According to HSE06-D3//r²SCAN+rVV10, clean alpha-phase Al<sub>2</sub>O<sub>3</sub>(0001) substrate after AsH<sub>3</sub> adsorption (intact molecule, surface coverage 0.73 nm^-2) (remark: not checked against measurements) has an adsorption energy (negative if bound) of -0.95 eV.